Simulation summary

* diamond cubic Si [Fd-3m], nearest-neighbor C<sub>Si</sub>–In<sub>Si</sub> pair, ground-state structure at each charge state q: DD-r2SCAN relaxation volume (charge 0) -12.1 Å³, slope of the formation energy with tensile biaxial strain in the (001) plane (charge 0, minimum over orientations) 63 meV/%, slope of the formation energy with tensile biaxial strain in the (001) plane (charge 0, maximum over orientations) 111 meV/%, slope of the formation energy with tensile strain under uniaxial stress along [110] (charge 0, minimum over orientations) 14 meV/%, slope of the formation energy with tensile strain under uniaxial stress along [110] (charge 0, maximum over orientations) 90 meV/%
* P21/c Hf<sub>0.5</sub>Zr<sub>0.5</sub>O<sub>2</sub> with 6.25% of the cations replaced by Sc and 6.25% by Ta, stress-free, Hf<sub>14</sub>Zr<sub>14</sub>Sc<sub>2</sub>Ta<sub>2</sub>O<sub>64</sub> SQS supercell, one configuration: HSE06 (remark: not checked against measurements) shortest edge of the pseudocubic cell 5.126 Å, middle edge of the pseudocubic cell 5.171 Å, longest edge of the pseudocubic cell 5.301 Å
* amorphous InGaZnO4, O atom (bonded to 1 In, 1 Ga and 2 Zn; 3.32 Å from the defect) at an O vacancy (charge +2; the missing O was bonded to 1 In, 1 Ga and 1 Zn; nearest metals Ga at 2.3 Å, In at 2.5 Å, Zn at 2.7 Å, Ga at 2.7 Å and Ga at 3.2 Å): r²SCAN (remark: not checked against measurements; a learned potential made the glass; without the cell's charged background, about 0.2 eV higher per unit of positive charge; with the core hole its sign may differ) initial-state O 1s binding-energy shift (relative to its element's mean in the defect-free film) 0.08 eV, initial-state O 1s binding-energy shift (relative to the same atom without the defect) 0.13 eV
* gas-phase reaction CH3CH2SH + Si(CH3)(OSiH3)3 → CH4 + Si(OSiH3)3(SCH2CH3), second reactant: a molecular model of a methyl; surface modeled: a low-k organosilicate: ωB97M-V//ωB97X-D3(BJ) Eckart tunneling factor at the highest transition state (100 °C) 2.5, Eckart tunneling factor at the highest transition state (200 °C) 1.7, Eckart tunneling factor at the highest transition state (300 °C) 1.4, Eckart tunneling factor at the highest transition state (400 °C) 1.3
* SiI<sub>2</sub> surface species on an WSi<sub>2</sub>(112) slab (tetragonal, Si-terminated): RPBE//rev-vdW-DF2 (remark: the same calculation in rev-vdW-DF2 missed its lab check on binding energies; a pose with a barely broken bond is lower; some starts fell apart, so it may be short-lived) harmonic free energy of adsorption at 10 Pa (200 °C) -0.13 eV, harmonic free energy of adsorption at 10 Pa (300 °C) 0.14 eV, harmonic free energy of adsorption at 10 Pa (400 °C) 0.41 eV
* tricarbonyl(1,3-cyclohexadiene)ruthenium adsorbed on bare Ru(0001), coverage 0.99 per nm², intact: vdW-DF2 (remark: the same calculation in r2SCAN+rVV10 missed its lab check; at best metastable, as a reacted form is lower in r2SCAN+rVV10) adsorption energy (negative if bound) -1.42 eV
* bare (0001)-oriented slab of hexagonal La<sub>2</sub>O<sub>3</sub>, surface O atom (bonded to H and 3 La; donating an H bond to O; 0.4 Å above the adsorbate-free surface's top heavy atom) beside reacted MeOH (split into CH3O (on La) and H (on La and O)), adsorbate coverage of 0.83 per nm²: r2SCAN ΔSCF on r2SCAN+rVV10 geometries (remark: its lab check passed, but had no case like this; other products may be lower; a little less sure, as it converged slowly) core-level O 1s binding energy (from the vacuum level of the adsorbate-free surface, calibrated to one measured line) 535.29 eV
* Br-atom loss on electron ionization of gaseous NbOBr<sub>2</sub> (products: NbOBr⁺ + Br + 2 e⁻): r2SCAN-D4//ωB97X-D3(BJ) (remark: not checked against measurements) thermochemical threshold energy at 0 K 12.06 eV
* bare Cu(111) surface, O atom (bonded to C, and to Cu of the surface) of intact adsorbed MeCHO, adsorbate coverage of 1.14 per nm²: RPBE ΔSCF on r2SCAN+rVV10 geometries (remark: not checked against measurements) core-level O 1s binding-energy shift (relative to O bonded to C in gaseous MeCHO, after adding the adsorbate-free surface's work function) -2.15 eV
* hydroxylated monoclinic ZrO2(-111), with 4.5 bridging OH per nm², reaction O-[C6H11]* + Ru(EtCp)2 → O-Ru(EtCp)* + [C6H11]EtCp (Ru(EtCp)2 = bis(ethylcyclopentadienyl)ruthenium) at a full inhibitor layer of 3-hexyne (bound by hexyne + H* → C6H11*; 3.0 per nm²), less one molecule per cell,, 1.33 nm² cell: optB88-vdW//r2SCAN+rVV10 (remark: not checked against measurements; other bonds change too; the reference layer relaxed to a lower form; the separated products may be too high) reaction energy (from the separated reactants to the separated products) 1.14 eV
* amorphous Ga-Zn mixed oxide with a molar Ga-to-Zn ratio of 5:1, O atom (neighbours Ga at 1.77 Å (which has 4 O), Ga at 1.79 Å (5 O)), quenched structure 1, no defects: r2SCAN ΔSCF (remark: not checked against measurements; a learned potential made the glass) core-level O 1s binding-energy shift (relative to its element's mean in the defect-free film) -0.99 eV
* non-crystalline HfO<sub>2</sub> with 6.7 surface OH groups per square nanometer, reaction [C2H3O2]* + HfCp(NMe2)3 → NMe2* + [C2H3O2]Hf(C5H5)(NMe2)2* (HfCp(NMe2)3 = (cyclopentadienyl)tris(dimethylamido)hafnium) at a full inhibitor layer of acetic acid (bound by AcOH + OH* → C2H3O2* + H2O; 6.7 per nm²), less one molecule per cell,, surface cell area 1.19 nm², p = 10 Pa: transition-state theory on HSE06-D3(BJ)//r2SCAN+rVV10 (remark: not checked against measurements; one patch of a glass that a learned potential made; the product can fall back, so it assumes a further step that takes 1 s; with estimated vibrations) log10 of the net rate per site in s⁻¹, ignoring competing reactions (150 °C) -34.9, log10 of the net rate per site in s⁻¹, ignoring competing reactions (250 °C) -32.1, log10 of the net rate per site in s⁻¹, ignoring competing reactions (350 °C) -30.2